Calculated properties

compound; space group; functional; result
GaIr5Mg2Si2; P4/mbm, No. 127; r2SCAN meta-GGA; N(EF) including spin-orbit coupling 0.31 per eV per atom
NaPdNp2S4; Cmcm; r2SCAN meta-GGA; ΔHf -1.66 eV atom⁻¹
CaRhGe2; Immm; r2SCAN meta-GGA; "reflectance at a wavelength of 450 nm 43 %; reflectance at a wavelength of 550 nm 47 %; reflectance at a wavelength of 633 nm 50 %; reflectance at a wavelength of 650 nm 51 %"
Zn2LaSb2; P-3m1, No. 164; r2SCAN+rVV10; "minimum Zn–Sb interatomic distance 2.70 Å; minimum La–Sb interatomic distance 3.30 Å"